Calculated properties

| Compound | Space group | System | Functional | Remark | Result |
|---|---|---|---|---|---|
| HfSi2 (hafnium disilicide) | Cmcm, no. 63 | freestanding (001) thin film (t = 1.82 nm), 10 atomic layers, 300 K, current along [100], by projection on atomic spheres | r2SCAN meta-GGA | - | proportion of the total ballistic conductance G_bal on the Hf and Si atoms of plane 1 from the top 11.9 %; proportion of the total ballistic conductance G_bal on the Hf and Si atoms of plane 2 from the top 11.0 %; proportion of the total ballistic conductance G_bal on the Hf and Si atoms of plane 3 from the top 9.0 %; proportion of the total ballistic conductance G_bal on the Hf and Si atoms of plane 4 from the top 9.1 %; proportion of the total ballistic conductance G_bal on the Hf and Si atoms of plane 5 from the top 9.0 % |
| alpha-aluminium oxide | - | Ca-on-Al substitution paired with a Zr-on-Al substitution, charge -1, spin 1/2, about C3 symmetry, nucleus: Zr with 6 O at 2.07 to 2.14 Å, part of the defect and with the most spin | DD-PBE0 on HSE06 geometries | hardly checked against measurements for such a metal; much of the isotropic part may be the PAW potential's error; the isotropic part is numerically unsure by about 3 MHz; the orbital term is left out, and may be large; the isotropic part lacks core polarization | ⁹¹Zr Fermi contact term A_iso 95.7 MHz |
| Ga dangling bond (backed by three N) with added SH near the interface of Al2O3 on Al0.25Ga0.75N(0001) | - | 0.8 Å into the Al0.25Ga0.75N from interface 1, the Ga face, (0001), of Al0.25Ga0.75N against Al2O3 | HSE06 hybrid DFT | one site in one model; shallow levels aren't counted; a lower structure may be missing; the passivant also bonds to other atoms; the passivant doesn't stay bonded at the defect; the defect moves or rebonds away from this site; a nearby site is lower; a lower state of another sort isn't counted; its depth differs with its charge | stable charge state at the VBM of Al0.25Ga0.75N 2 e; q(E_F = E_CBM), Al0.25Ga0.75N 0.00 e |
| gaseous Si(O)HMe | - | name: hydrido(methyl)oxosilicon | G0W0@ωB97X-D3(BJ)//ωB97X-D3(BJ) | - | binding energy of occupied level 1, counted from the highest, with levels of like energy grouped 10.5 eV; binding energy of occupied level 2, counted from the highest, with levels of like energy grouped 11.3 eV; binding energy of occupied level 3, counted from the highest, with levels of like energy grouped 12.4 eV; binding energy of occupied level 4, counted from the highest, with levels of like energy grouped 13.3 eV; binding energy of occupied level 5, counted from the highest, with levels of like energy grouped 15.4 eV; binding energy of occupied level 6, counted from the highest, with levels of like energy grouped 17.0 eV |
| Si(100)-2×1 saturated with coadsorbed OH and H (one pair per dimer, all OH on one side of the row) | - | reaction O-H* + O-Ta(NMe2)4* → (O)2Ta(NMe2)3* + HNMe2 (later ligand exchange; following O-H* + Ta(NMe2)5 → O-Ta(NMe2)4* + HNMe2; the grafted Ta is bonded to one O of the surface), 1.18 nm² cell | r2SCAN+rVV10 | may be largely strain | length of the newly formed Ta–O bond in the product 1.94 Å |
| 2H-molybdenum(IV) sulfide | - | Se-on-S substitution paired with a missing S atom, 2H polytype, at the measured lattice, charge 0, atom: Se with 3 Mo at 2.51 to 2.55 Å and 3 S at 3.10 to 3.21 Å, part of the defect | r2SCAN meta-GGA | - | ground-state Bader charge of Se -0.43 e |
| bare Al(111) substrate | - | ordered monolayer of the alcohol C8H18O (R-OH → RO* + ½ H2, R = octyl) | optB88-vdW on rev-vdW-DF2 geometries | not checked against measurements; a thicker slab binds a little more weakly; a small difference, which magnifies errors | energy change per molecule added on taking the packing density from 3.63 to 4.15 per nm² (negative if energy is released) -2.0 eV; energy change per molecule added on taking the packing density from 4.15 to 4.84 per nm² (negative if energy is released) -1.3 eV |
| TiO2 in the anatase structure with 1 Ti vacancy accompanying 2 Ti-site W per 16 formula units | - | lowest arrangement found, stress-free, space group C2, the ideal anatase cell's axes a ≤ b | DFT (PBEsol) | not checked against measurements; includes local shifts around the defects | average Ti polar off-centering along a 0.007 Å; average polar displacement of Ti along b 0.007 Å; mean Ti polar displacement along the c axis 0.000 Å; point-charge polarization with formal ionic charges 2.9 μC/cm2 |